Crystal	Case	Theory	Result
third transition state in the aqueous cleavage of the Si-N bond of Si(NHSiH3)2F-NHSiH3 (a cluster model of silicon nitride) by H2O2 (keeping its O-O bond)	3 further explicit waters, etchant at 1 mol/L, associative path; at this point: Si-N breaks	ωB97M-V/SMD//B3LYP-D4	Si–N(leaving group) Wiberg bond index 0.17; central Si atomic charge (IAO) 1.83 e; IAO partial charge of the leaving nitrogen atom -0.99 e
sixth transition state in the aqueous cleavage of the Si-N bond of Si(NH2)2(OH)-NHSiH3 (a cluster model of silicon nitride) by water (helped by H2PO4⁻)	3 further explicit waters, etchant at 1 mol/L, associative path; at this point: H transfer	ωB97M-V/SMD//B3LYP-D4	Si–N(leaving group) Wiberg bond index 0.77; central Si atomic charge (IAO) 1.79 e; IAO partial charge of the leaving nitrogen atom -1.18 e
second transition state in the aqueous cleavage of the Si-N bond of Si(NHSiH3)3-NH2 (a cluster model of silicon nitride) by water (helped by NH4⁺)	3 further explicit waters, etchant at 1 mol/L, associative path; at this point: Si-N breaks	ωB97M-V/SMD//B3LYP-D4	Si–N(leaving group) Wiberg bond index 0.20; central Si atomic charge (IAO) 1.74 e; IAO partial charge of the leaving nitrogen atom -0.81 e
first transition state for hydrolysis of the Si-N bond of the SiCN cluster model Si(NH2)3-N(CH3)2 in aqueous solution	3 further explicit waters, in pure water, associative path; at this point: Si-O forms	ωB97M-V/SMD//B3LYP-D4	Si–N(leaving group) Wiberg bond index 0.47; central Si atomic charge (IAO) 1.72 e; IAO partial charge of the leaving nitrogen atom -0.48 e; Si-O WBO (bond being formed) 0.14
second transition state in the aqueous cleavage of the Si-N bond of Si(NH2)(OH)2-N(SiH3)2 (a cluster model of silicon nitride) by acid hydrolysis with H3O⁺	3 further explicit waters, etchant at 1 mol/L, associative path; at this point: H transfer	ωB97M-V/SMD//B3LYP-D4	Si–N(leaving group) Wiberg bond index 0.69; central Si atomic charge (IAO) 1.81 e; IAO partial charge of the leaving nitrogen atom -1.34 e
third intermediate in the aqueous cleavage of the Si-N bond of SiF3-NHSiH3 (a cluster model of silicon nitride) by water (helped by ethylenediamine)	3 further explicit waters, etchant at 1 mol/L, associative path; at this point: adduct	ωB97M-V/SMD//B3LYP-D4	Si–N(leaving group) Wiberg bond index 0.44; central Si atomic charge (IAO) 1.99 e; IAO partial charge of the leaving nitrogen atom -0.95 e; new-bond Si–O Wiberg index 0.77
the fifth transition state in the aqueous cleavage of the Si-N bond of Si(NH2)2F-NH2 (a cluster model of silicon nitride) by water (helped by H3PO4)	3 further explicit waters, etchant at 1 mol/L, associative path; at this point: Si-N breaks	ωB97M-V/SMD//B3LYP-D4	Si–N(leaving group) Wiberg bond index 0.07; central Si atomic charge (IAO) 1.89 e; IAO partial charge of the leaving nitrogen atom -0.86 e
second intermediate in the aqueous cleavage of the Si-N bond of Si(NH2)3-N(SiH3)2 (a cluster model of silicon nitride) by HF with H3PO4	3 further explicit waters, etchant at 1 mol/L, its parts already together, associative path; at this point: adduct	ωB97M-V/SMD//B3LYP-D4	Si–N(leaving group) Wiberg bond index 0.71; central Si atomic charge (IAO) 1.79 e; IAO partial charge of the leaving nitrogen atom -1.34 e; new-bond Si–F Wiberg index 0.59
first transition state in the aqueous cleavage of the Si-N bond of Si(NH2)2F-NH2 (a cluster model of silicon nitride) by water	3 further explicit waters, in pure water, associative path; at this point: Si-O forms	ωB97M-V/SMD//B3LYP-D4	Si–N(leaving group) Wiberg bond index 0.75; central Si atomic charge (IAO) 1.83 e; IAO partial charge of the leaving nitrogen atom -1.01 e; Si-O WBO (bond being formed) 0.18
first transition state in the aqueous cleavage of the Si-N bond of Si(NH2)2F-NH2 (a cluster model of silicon nitride) by F⁻	3 further explicit waters, etchant at 1 mol/L, associative path; at this point: Si-O forms	ωB97M-V/SMD//B3LYP-D4	Si–N(leaving group) Wiberg bond index 0.82; central Si atomic charge (IAO) 1.85 e; IAO partial charge of the leaving nitrogen atom -1.06 e; Si-O WBO (bond being formed) 0.10
the third intermediate in the aqueous cleavage of the Si-N bond of Si(NH2)2F-N(SiH3)2 (a cluster model of silicon nitride) by H3PO4	3 further explicit waters, etchant at 1 mol/L, associative path; at this point: adduct	ωB97M-V/SMD//B3LYP-D4	Si–N(leaving group) Wiberg bond index 0.65; central Si atomic charge (IAO) 1.80 e; IAO partial charge of the leaving nitrogen atom -1.33 e
second intermediate in the aqueous cleavage of the Si-N bond of Si(NHSiH3)(NH2)2-NH2 (a cluster model of silicon nitride) by acid hydrolysis with H3O⁺	3 further explicit waters, etchant at 1 mol/L, associative path; at this point: adduct	ωB97M-V/SMD//B3LYP-D4	Si–N(leaving group) Wiberg bond index 0.39; central Si atomic charge (IAO) 1.72 e; IAO partial charge of the leaving nitrogen atom -0.77 e; new-bond Si–O Wiberg index 0.56
sixth transition state in the aqueous cleavage of the Si-N bond of Si(NH2)F2-NHSiH3 (a cluster model of silicon nitride) by F⁻	3 further explicit waters, etchant at 1 mol/L, associative path; at this point: H transfer	ωB97M-V/SMD//B3LYP-D4	Si–N(leaving group) Wiberg bond index 0.38; central Si atomic charge (IAO) 1.90 e; IAO partial charge of the leaving nitrogen atom -0.94 e
the transition state in the aqueous cleavage of the Si-N bond of Si(CH2SiH3)(OH)2-NHSiH3 (a cluster model of SiCN) by water	3 further explicit waters, in pure water, direct path with no adduct; at this point: Si-O forms, Si-N breaks and 3 H transfers	ωB97M-V/SMD//B3LYP-D4	Si–N(leaving group) Wiberg bond index 0.19; central Si atomic charge (IAO) 1.74 e; IAO partial charge of the leaving nitrogen atom -0.97 e; Si-O WBO (bond being formed) 0.41
second transition state in the aqueous cleavage of the Si-N bond of SiF3-NHSiH3 (a cluster model of silicon nitride) by HF with HCl	3 further explicit waters, etchant at 1 mol/L, its parts already together, associative path; at this point: H transfer	ωB97M-V/SMD//B3LYP-D4	Si–N(leaving group) Wiberg bond index 0.64; central Si atomic charge (IAO) 2.03 e; IAO partial charge of the leaving nitrogen atom -1.09 e
the first transition state in the aqueous cleavage of the Si-N bond of Si(OH)3-NH2 (a cluster model of silicon nitride) by acid hydrolysis with H3O⁺	1 further explicit water, etchant at 1 mol/L, associative path; at this point: Si-O forms	ωB97M-V/SMD//B3LYP-D4	Si–N(leaving group) Wiberg bond index 0.51; central Si atomic charge (IAO) 1.90 e; IAO partial charge of the leaving nitrogen atom -0.78 e; Si-O WBO (bond being formed) 0.21
first transition state in the aqueous cleavage of the Si-N bond of Si(OH)3-N(SiH3)2 (a cluster model of silicon nitride) by water (helped by ethylenediamine)	3 further explicit waters, etchant at 1 mol/L, associative path; at this point: Si-O forms and H transfer	ωB97M-V/SMD//B3LYP-D4	Si–N(leaving group) Wiberg bond index 0.71; central Si atomic charge (IAO) 1.82 e; IAO partial charge of the leaving nitrogen atom -1.33 e; Si-O WBO (bond being formed) 0.30
intermediate in the aqueous cleavage of the Si-N bond of Si(NH2)3-N(CH3)2 (a cluster model of SiCN) by water	3 further explicit waters, in pure water, associative path; at this point: adduct	ωB97M-V/SMD//B3LYP-D4	Si–N(leaving group) Wiberg bond index 0.32; central Si atomic charge (IAO) 1.72 e; IAO partial charge of the leaving nitrogen atom -0.47 e; new-bond Si–O Wiberg index 0.58
the third transition state in the aqueous cleavage of the Si-N bond of Si(NHSiH3)2F-NHSiH3 (a cluster model of silicon nitride) by NH3	3 further explicit waters, etchant at 1 mol/L, associative path; at this point: Si-N forms	ωB97M-V/SMD//B3LYP-D4	Si–N(leaving group) Wiberg bond index 0.42; central Si atomic charge (IAO) 1.78 e; IAO partial charge of the leaving nitrogen atom -0.92 e; Si-N WBO (bond being formed) 0.11
first transition state in the aqueous cleavage of the Si-N bond of Si(OH)3-NH2 (a cluster model of silicon nitride) by HF with H3PO4	3 further explicit waters, etchant at 1 mol/L, its parts already together, associative path; at this point: Si-F forms and H transfer	ωB97M-V/SMD//B3LYP-D4	Si–N(leaving group) Wiberg bond index 0.51; central Si atomic charge (IAO) 1.91 e; IAO partial charge of the leaving nitrogen atom -0.78 e; Si-F WBO (bond being formed) 0.16
fourth intermediate in the aqueous cleavage of the Si-N bond of Si(NH2)2F-NHSiH3 (a cluster model of silicon nitride) by H3PO4 with H3O⁺	3 further explicit waters, etchant at 1 mol/L, its parts already together, associative path; at this point: adduct	ωB97M-V/SMD//B3LYP-D4	Si–N(leaving group) Wiberg bond index 0.49; central Si atomic charge (IAO) 1.81 e; IAO partial charge of the leaving nitrogen atom -0.93 e
second transition state in the aqueous cleavage of the Si-N bond of Si(NHSiH3)(NH2)2-NHSiH3 (a cluster model of silicon nitride) by HF with H3O⁺	3 further explicit waters, etchant at 1 mol/L, its parts already together, associative path; at this point: Si-O forms	ωB97M-V/SMD//B3LYP-D4	Si–N(leaving group) Wiberg bond index 0.74; central Si atomic charge (IAO) 1.78 e; IAO partial charge of the leaving nitrogen atom -1.19 e; Si-O WBO (bond being formed) 0.12
second transition state of the Si-N bond-breaking wet-etch reaction of Si(NH2)F2-N(SiH3)2 (SiN_x cluster model) with aqueous OH⁻	3 further explicit waters, etchant at 1 mol/L, associative path; at this point: 2 H transfers	ωB97M-V/SMD//B3LYP-D4	Si–N(leaving group) Wiberg bond index 0.73; central Si atomic charge (IAO) 1.90 e; IAO partial charge of the leaving nitrogen atom -1.32 e
TS3 for Si–N bond cleavage in Si(NH2)3-N(CH3)SiH3 (SiCN cluster model) by aqueous HF2⁻	3 further explicit waters, etchant at 1 mol/L, associative path; at this point: H transfer	ωB97M-V/SMD//B3LYP-D4	Si–N(leaving group) Wiberg bond index 0.39; central Si atomic charge (IAO) 1.77 e; IAO partial charge of the leaving nitrogen atom -0.82 e